Calculated properties

crystal; case; theory; remark; NQCC C_Q for Ga-71 [MHz]; electric field gradient asymmetry parameter
a-InGaO (In:Ga = 1:5); "Ga atom (bonded to 5 O; to 4 O without the defect; 2.69 Å from the defect) at interstitial H (charge -1; as a hydroxyl; nearest metals Ga at 2.3 Å, Ga at 2.5 Å, Ga at 2.6 Å, Ga at 2.7 Å and Ga at 2.7 Å)"; r2SCAN meta-GGA; "such values missed their lab check; a learned potential made the glass; metals trap two of the electrons, and in HSE06 such forms are almost never as stable as charge +1; includes a lasting rearrangement of the glass"; -23.5; 0.40